C15 ZrCo2 [Fd-3m] by B3LYP → spin moment of Zr 0.46 μB, spin moment of Co 1.91 μB
C15b ZrNi5 by vdW-DF-cx → spin moment of Zr 0.00 μB, spin moment of Ni 0.00 μB